Simulation summary

Task: estimate the full matrix elements in PBEsol, on HSE06's bands result for B3 MgS.
Answer: full-matrix-element hole mobility 9 cm²/(V s)

Task: estimate the full matrix elements in PBEsol, on HSE06's bands result for SiS₂ in P4₂/nmc, no. 137.
Answer: full-matrix-element hole mobility 16 cm²/(V s)

Task: estimate the full matrix elements in PBEsol, on HSE06's bands result for wurtsalt ZnZrN₂ in P3m1, no. 156.
Answer: full-matrix-element hole mobility 110 cm²/(V s)

Q: What does full matrix elements in PBEsol, on HSE06's bands give for CaGeF₆ in Fm3̄m, no. 225?
A: The full-matrix-element hole mobility is 0.5 cm²/(V s).

Task: estimate the full matrix elements in PBEsol, on HSE06's bands result for AgPN2 in I-42d.
Answer: full-matrix-element hole mobility 51 cm²/(V s)

Task: estimate the full matrix elements in PBEsol, on HSE06's bands result for SnS2 in P42/nmc.
Answer: full-matrix-element hole mobility 4 cm²/(V s)

Q: What does full matrix elements in PBEsol, on HSE06's bands give for Cd₃ZnS₄ in P4̄3m, no. 215 (carriers: holes)?
A: The full-matrix-element hole mobility is 30 cm²/(V s).

Task: estimate the full matrix elements in PBEsol, on HSE06's bands result for sulvanite Cu₃NbS₄.
Answer: full-matrix-element hole mobility 150 cm²/(V s)

Task: estimate the full matrix elements in PBEsol, on HSE06's bands result for CdZnGe₂P₄ in I4̄, no. 82.
Answer: full-matrix-element hole mobility 290 cm²/(V s)

Q: What does full matrix elements in PBEsol, on HSE06's bands give for CuAu-ordered CuAlS₂ (carriers: holes)?
A: The full-matrix-element hole mobility is 59 cm²/(V s).

Q: What does full matrix elements in PBEsol, on HSE06's bands give for CuZn₂AlSe₄ in I4̄2m, no. 121?
A: The full-matrix-element hole mobility is 72 cm²/(V s).

Task: estimate the full matrix elements in PBEsol, on HSE06's bands result for Cd3In2S6 in Cm (carriers: holes).
Answer: full-matrix-element hole mobility 12 cm²/(V s)